Simulation summary

Compound	Space group	System	Method	Remark	Result
O-deficient orthorhombic Pca2_1 Hf$_{0.5}$Zr$_{0.5}$O$_{2}$ with uncompensated vacancies on 1.56% of the O sites	-	(001)-oriented film at +2% biaxial strain, single Hf$_{16}$Zr$_{16}$O$_{63}$ special quasirandom structure, lowest unconstrained polarization-switching path found for 32 formula units	r2SCAN+rVV10	the saddle is unconfirmed	transition-state cell volume normalised by the number of cation sites 34.78 Å³; theoretical E$_{g}$ (at the transition state) 1.7 eV
amorphous In-Ga oxide (In:Ga = 2:1)	-	O atom (bonded to 3 In and 1 Ga; to 2 In and 1 Ga without the defect; 3.09 Å from the defect) at an O vacancy holding one H (charge +1; as H on metal; the missing O was bonded to 1 In and 2 Ga; nearest metals In at 1.6 Å, Ga at 1.9 Å, Ga at 3.2 Å, In at 3.2 Å and Ga at 3.3 Å)	DFT-r2SCAN	such values missed their lab check; a learned potential made the glass; includes a lasting rearrangement of the glass	¹⁷O QCC (C_Q) 2.61 MHz; η$_{Q}$ 0.73
the reaction CH2CO* → CH2* + CO* on Ir(100)	-	-	harmonic transition-state theory on rev-vdW-DF2	this method missed its lab check on barriers	log10 of the forward rate constant in s⁻¹ at 200 °C 8.6; log10 of the forward rate constant in s⁻¹ at 300 °C 9.6; log10 of the forward rate constant in s⁻¹ at 400 °C 10.4; log10 of the reverse rate coefficient in s⁻¹ per surface site at 300 °C, for unit coverages of the reacting species 2.0; log10 of the reactive sticking probability at 300 °C 0.0
As$_{2}$Se$_{3}$ in non-crystalline form	-	reaction As-Se + NH3 → As-NH2 + H-Se of one molecule with one As-Se bond, post-reaction structure for one scissile bond (2.46 Å, chosen for a low TS), attacked As center bound to 3 Se, leaving-group Se to 2 As at 91° to the scissile bond	r2SCAN+rVV10	a learned potential made the glass	r(As_attacked–Se_leaving) 3.60 angstrom; distance between the attacked As and the N of the molecule 1.87 angstrom; r(N_mol···H_transferred) 3.08 angstrom; internuclear distance r from the migrating H to the leaving-group Se 1.49 angstrom
reaction Rh(C2H4)2(acac)* → Rh(C2H4)(acac)* + C2H4* on Rh(211) precovered with 7.9 O per nm²	-	1.78 nm² cell, acac: acetylacetonate	r2SCAN+rVV10//rev-vdW-DF2	the same calculation in rev-vdW-DF2 missed its lab check on clean surfaces' barriers; the surface itself rearranges; any barrier to entering the layer is left out; DFT didn't follow the whole path; the slab's lower magnetic state isn't used	E$_{TS}$ − E(gas-phase reactant) -1.09 eV
reaction SiH$_{3}$CH$_{3}$* → SiH$_{2}$CH$_{3}$* + H* on Si-terminated tetragonal MoSi$_{2}$(112) precovered with 1.8 C$_{6}$H$_{6}$ per nm²	-	supercell area of 1.65 nm²	harmonic transition-state theory on optB88-vdW//rev-vdW-DF2	the same calculation in rev-vdW-DF2 missed its lab check on clean surfaces' barriers	log10 of the forward rate constant in s⁻¹ at 200 °C 5.4; log10 of the forward rate constant in s⁻¹ at 300 °C 6.5; log10 of the forward rate constant in s⁻¹ at 400 °C 7.2
monoclinic ZrO$_{2}$	P2$_{1}$/c, No. 14	V$_\text{O}$-Ga$_\text{Zr}$ pair, charge +2, spin 1/2, on the O site with 3 Zr at a mean 2.09 Å, about C1 symmetry, nucleus: O with 1 Ga at 1.92 Å and 2 Zr at 2.07 to 2.20 Å, 2.57 Å from the atom with the most spin	r2SCAN on HSE06 geometries	in a test radical the isotropic part was over 25% off the all-electron value	¹⁷O isotropic hyperfine coupling constant -20.5 MHz; electron–nuclear dipolar coupling constant T for ¹⁷O (A∥ = A$_{iso}$ + 2T) -15.7 MHz
breakup of surface-bound HCOOH into adsorbed HCO and OH fragments on the (321) face of molybdenum already carrying 9.0 CO per square nanometer	-	supercell area of 1.11 nm²	rev-vdW-DF2	this method missed its lab check on clean surfaces' barriers; the layer has a lower arrangement that the search missed; the barrier may be too high, as the path starts above the reactants' lowest state; the layer rearranges into a higher form than its reference, and a lower one may exist; the search may have missed a lower arrangement of the layer; any barrier to entering the layer is left out	E$_{TS}$ − E(gas-phase reactant) -0.86 eV
Pbcn-phase HfO$_{2}$ with Ti substituting 12.5% of the cations	-	-2% biaxial strain relative to the polar phase's (001) plane, lowest-energy orientation for this phase, one Hf$_{28}$Ti$_{4}$O$_{64}$ SQS cell	r2SCAN+rVV10	-	average QTAIM atomic charge of Ti 2.38 e; average QTAIM atomic charge of Hf 2.74 e; average QTAIM atomic charge of O -1.35 e
fifth transition state in the aqueous cleavage of the Hf-O bond of Hf(OH)3-OHf(OH)3 (a cluster model of HfO2) by H3PO4	-	2 further explicit waters, etchant at 1 mol/L, a path on which the metal first binds the new group; at this point: Hf-O breaks	ωB97M-V/SMD//B3LYP-D4	-	Hf–O(leaving group) Wiberg bond index 0.06; IAO partial charge of the central Hf 1.79 e; q$_{IAO}$(leaving O) -0.80 e
oxidation of the Si-H bond of SiH$_{2}$(SiH$_{3}$)-H by H$_{2}$O$_{2}$ in HF-containing aqueous solution, SiH$_{2}$(SiH$_{3}$)-H modelling Si	-	microsolvated by 3 additional waters, 1 M etchant with its components preassociated, oxidation via a stepwise route	ωB97M-V/SMD//B3LYP-D4	this method missed its lab check	G$_{rel}$ of the reactant complex (RC) at 25 °C, with the infinitely separated reactants set to zero 28.0 kJ mol⁻¹; ΔG‡(TS1) relative to separated reactants (Si–F formation + 2 H transfers, 25 °C) 90.7 kJ mol⁻¹; free energy of the adduct intermediate relative to the isolated reactants at 25 °C 82.6 kJ mol⁻¹; ΔG(25 °C) for separated reactants → TS2 (Si–H and O–O cleavage with H–O formation and H transfer) 140.6 kJ mol⁻¹; free energy of the product complex with respect to the isolated reactants at 25 °C -393.9 kJ mol⁻¹
a-In-Zn-O (cation ratio In:Zn = 1:2)	-	O atom (bonded to 4 In; 3.01 Å from the defect) at an O vacancy holding two H (charge 0; as two H on metals; the missing O was bonded to 2 In and 2 Zn; nearest metals Zn at 1.9 Å, In at 2.4 Å, Zn at 2.6 Å, In at 2.8 Å and Zn at 3.0 Å)	LAK on r2SCAN geometries	such values missed their lab check; a learned potential made the glass; the sign means little, as η is near 1	¹⁷O QCC (C_Q) 1.92 MHz
zinc selenide ZnSe	-	Li$_\text{Zn}$ defect, charge -1, Td symmetry, local vibrational mode: the only one, 3-fold degenerate	DFT-r2SCAN	-	ω$_{harm}$ 382 cm-1; harmonic vibrational frequency (64-site supercell, single k-point) 400 cm-1; harmonic mode frequency ω (defect Li as ⁶Li instead of ⁷Li) 411 cm-1
N$_{2}$ adsorbate on Ru(0001) predosed with 1.3 hfac per square nanometre	-	1.59 nm² cell, hfac: hexafluoroacetylacetonate	RPBE//rev-vdW-DF2	the same calculation in rev-vdW-DF2 missed its lab check on clean surfaces; the clean surface's cell may differ in width	adsorption energy relative to that on the clean surface (positive = destabilized) 0.09 eV
hydrogenated amorphous silicon carbide (SiC:H) with 42% H (modelled as Si40C44H60)	-	reaction Si-C + CH3OH → Si-OCH3 + H-C of one molecule with one Si-C bond, at one 1.88 Å bond picked for a low transition state, with the attacked Si bonded to 4 C, and the leaving C to 4 Si at angles of 85°, 119° and 137° to the bond	r2SCAN+rVV10	not checked against measurements; the glass is a bond-switching model	encounter complex energy relative to the infinitely separated molecule and glass -0.28 eV
amorphous In-Ga-Zn oxide (In:Ga:Zn = 10:1:1)	-	In atom (neighbours O at 2.03, 2.22, 2.29 and 2.30 Å; nearest metal In at 3.06 Å; 3.48 Å from the defect) with the most spin in its sphere at an O vacancy holding one H (charge 0; as H on metal; the missing O was bonded to 2 In and 1 Ga; nearest metals Ga at 2.1 Å, In at 2.4 Å, In at 2.8 Å, In at 3.2 Å and In at 3.5 Å)	DFT-r2SCAN	a learned potential made the glass; it may ionize in a larger cell; this form is never the stable one in HSE06	l = 0 component of the spin population in the atom's PAW augmentation sphere 0.187 electrons; p spin population ρ$_{p}$ inside the atom's PAW sphere 0.085 electrons; local d spin magnetization in the PAW sphere -0.003 electrons